| formula | space group | theory | result |
|---|---|---|---|
| perovskite praseodymium scandate | - | HSE06 | electronic part of the relative permittivity (ε_el) 4.26; lowest optical phonon frequency at Γ 93 cm⁻¹; highest zone-centre vibrational frequency including the LO shift 675 cm⁻¹ |
| intermetallic CoPt₇(331) slab | Fm3̄m | r²SCAN | surface energy γ 2.0 J m-2 |